## TiTaW4 (Cmmm, no. 65)
r2SCAN results
density of states within about 0.2 eV of the Fermi level: 0.664 states/eV per atom

## ZrRuIn (Cmcm, no. 63), (001) surface plane, t_film = 11.0 Å
r2SCAN+SOC results
density of states within about 0.2 eV of the Fermi level: 0.852 states/eV per atom

## Zr2TiZn3, (101) film, about 12 Å thick ({310} on the underlying cubic axes)
r2SCAN results
remark: doubtful: the cells may be in different spin or electronic states, so their differences needn't come from the stated change
density of states within about 0.2 eV of the Fermi level: 0.856 states/eV per atom

## MgRu2Al3 (P4/mmm)
r2SCAN+D3(BJ)-ATM+SOC results
density of states within about 0.2 eV of the Fermi level: 0.200 states/eV per atom

## LaRhCuZn (R3m, no. 160), (11-20) surface plane, t_film = 8.5 Å
r2SCAN results
density of states within about 0.2 eV of the Fermi level: 0.568 states/eV per atom

## MgLaPd (P-62m, no. 189), (10-10) surface plane, t_film = 6.6 Å
PBEsol results
density of states within about 0.2 eV of the Fermi level: 0.864 states/eV per atom

## VNi8 (I4/mmm)
r2SCAN results
density of states within about 0.2 eV of the Fermi level: 0.952 states/eV per atom
spin polarisation near the Fermi level: -59.82 %
largest spin moment on one atom: 0.482 μB

## CuSn2 (Fm-3m), (111) surface, 11.1 Å film
LDA results
remark: doubtful
density of states within about 0.2 eV of the Fermi level: 0.492 states/eV per atom

## SrCu2In5 (C2/m, no. 12), (001) surface plane, t_film = 12.1 Å
LDA results
density of states within about 0.2 eV of the Fermi level: 0.395 states/eV per atom

## Pd2Au8Al (C2/m, no. 12), (100) surface plane, t_film = 20.7 Å
r2SCAN results
density of states within about 0.2 eV of the Fermi level: 0.357 states/eV per atom

## WPd4 (I4/m, no. 87)
MS1 results
density of states within about 0.2 eV of the Fermi level: 0.720 states/eV per atom

## Co2NiAl3 (P3m1), (11-20) surface, 6.7 Å film
HISS results
density of states within about 0.2 eV of the Fermi level: 0.204 states/eV per atom
spin polarisation near the Fermi level: 5.32 %
largest spin moment on one atom: 1.958 μB

## Y2Ni2Ga (Immm), (010) surface, 5.3 Å film
r2SCAN results
density of states within about 0.2 eV of the Fermi level: 0.951 states/eV per atom

## LaYNiCu (Amm2), (110) surface, 8.5 Å film
r2SCAN+rVV10 results
density of states within about 0.2 eV of the Fermi level: 0.994 states/eV per atom

## BaZn2AsSb (P4/nmm, no. 129), (100) surface plane, t_film = 9.7 Å
PBEsol results
remark: doubtful
density of states within about 0.2 eV of the Fermi level: 0.381 states/eV per atom

## Ta6V7 (R-3m, no. 166), (10-11) surface plane, t_film = 8.5 Å
r2SCAN results
density of states within about 0.2 eV of the Fermi level: 1.145 states/eV per atom